DFT results

compound & symmetry & theory & result \\
\hline
Ca$_3$Cu$_2$Ga & P4/mmm, #123 & HSE06 & elastic modulus C$_{33}$ 55.28 GPa; elastic modulus C$_{44}$ 24.26 GPa; ν$_{VRH}$ 0.263; polycrystalline P-wave velocity 4.106 km s⁻¹; v$_t$ (polycrystal) 2.330 km s⁻¹; Debye temperature from elastic constants 267.0 K \\
Nb$_3$VAu$_2$ & P1, #1 & r²SCAN & density of states within about 0.4 eV of the Fermi energy 0.898 states/eV per atom; largest normal-mode wavenumber at the simulation cell's Brillouin-zone center 244.6 cm⁻¹; excess enthalpy over a mechanical mixture of C2/m V$_2$Au and C2/m Nb$_2$Au 21.38 meV atom⁻¹ \\